| Formula | Symmetry | Method | Theoretical band gap [eV] |
|---|---|---|---|
| HgCdSe2 | #115 | hybrid DFT (HSE06) | 0.7 |